Formula & Space group & Case & Method & Remark & Formation energy [eV] \\
\hline
Fe$_{3}$Hf$_{2}$Sn & P6$_{3}$/mmc & neutral antisite tin on the hafnium sublattice, 36-atom cell, from the pure elements & MS-PBEl & doubtful: it includes the strain energy of another functional's geometry & 0.89 \\
AlAs$_{2}$Ga$_{7}$Sb$_{6}$ & Pm & neutral antimony vacancy (site 2 of 6), 32-atom cell, from the pure elements & HSE06 & doubtful: it includes the strain energy of another functional's geometry & 2.99 \\